First-principles data

According to r2SCAN, La2AlSn2 (space group Immm) has an ε′(633 nm) of 3.3 and an ε2 at 633 nm of 21.
According to r2SCAN, SrLa5Ag6 (space group Cmmm) has a wavelength of the dip in reflectivity of 620 nm and a reflectance at the local minimum of the reflection spectrum of 47 %.